First-principles data

* amorphous InGaZnO4 of low density (5.24 g/cm³), O atom (bonded to 1 In, 1 Ga and 1 Zn; 2.56 Å from the defect) at interstitial H (charge -1; as a hydroxyl; nearest metals Ga at 2.6 Å, In at 2.7 Å, In at 2.7 Å, In at 2.9 Å and Zn at 3.0 Å): HSE06 on r²SCAN geometries (remark: such values missed their lab check; a learned potential made the glass; metals trap two of the electrons, and in HSE06 such forms are almost never as stable as charge +1; includes a lasting rearrangement of the glass) ¹⁷O quadrupole coupling constant (C_Q) 4.74 MHz
* α-cristobalite SiO2(101) surface with 4.9 single silanol groups per nm², loss peak (mostly the bend of OH bonded to Hf and Si) in the infrared difference spectrum (after less before, reacting groups only, field normal to the surface, 20 cm-1 line width) of the step O-HfCl3* + NH3 → O-HfCl2(NH2)* + HCl (earlier: HfCl4 binds at O-H and loses Cl as HCl), cell area 1.6 nm²: r²SCAN+rVV10 (remark: such values missed their lab check in r2SCAN+rVV10; the product may have lower forms) band position (harmonic approximation) 1130 cm⁻¹